DFT results

Formula & Space group & Theory & Remark & net magnetic moment μ [μB per atom] & lab value \\
\hline
AgHgIS & P2$_1$2$_1$2$_1$ & DFT-HSE06 & - & 0.00 & - \\
GeTeTh & I4/mmm & r2SCAN+rVV10 & - & 0.00 & - \\
B$_6$CaW$_2$ & Immm & DFT-PBEsol & - & 0.00 & - \\
CaGe$_3$Se$_4$ & Pm & r2SCAN+rVV10 & - & 0.00 & - \\
Co$_2$GaRu & Fm$\bar{3}$m & DFT-r2SCAN & - & 1.21 & - \\
Y$_2$Mn$_2$Si$_2$C & C2/m & DFT-r2SCAN & - & 0.00 & - \\
Mo$_3$O$_{10}$Ra & P2$_1$/c & r2SCANh & - & 0.00 & - \\
Ca6Fe7V3O24 & I-43d & r2SCAN+U & - & 0.12 & Ca3Fe2(Fe1.5V1.5)O12 (alloy, garnet, Ia-3d): saturation moment per atom = 0.115 μB (ceramic, extrapolated to 0 K) \\
Ca$_2$NdO$_6$Ta & P2$_1$ & DFT-r2SCAN & 4f moments left out & 0.00 & - \\
Cu$_2$S$_2$SiTe$_2$Zn & C2 & DFT-r2SCAN & - & 0.00 & - \\
BW$_3$ & Cmcm & DFT-r2SCAN & - & 0.00 & - \\
chalcopyrite GaAs$_{0.5}$P$_{0.5}$ & - & HSE06+D3 & - & 0.00 & - \\
Ge$_5$La$_8$Te & I$\bar{4}$ & DFT-r2SCAN & the magnetic order is undecided & 0.11 & - \\
Li$_3$P$_2$Tb & P$\bar{3}$m1 & DFT-r2SCAN & 4f moments left out & 0.00 & - \\
ordered Hg$_{0.5}$Cd$_{0.5}$S & P3m1 & DFT-HSE06 & - & 0.00 & - \\
Sr2ScCrAsO3 & P4/nmm & DFT-r2SCAN & - & 0.00 & - \\
NiRaS$_2$ & Cmcm & r2SCAN+U & - & 0.00 & - \\
MoSe$_4$Ti$_4$ & I4/m & DFT-r2SCAN & - & 0.00 & - \\
CaGeO$_5$Ti & C2/c & DFT-HSE06 & - & 0.00 & - \\
Rh$_2$SbSn & Pmc2$_1$ & DFT-r2SCAN & - & 0.00 & - \\
Ag$_2$Al$_3$Ca & P6/mmm & DFT-r2SCAN & - & 0.00 & - \\
Co$_3$Y$_2$ & Cmce & r2SCAN+rVV10 & - & 0.00 & - \\
F$_3$HgNa & Pnma & rev-vdW-DF2 & - & 0.00 & - \\
wurtzite MgSe & P63mc & DFT-HSE06 & - & 0.00 & - \\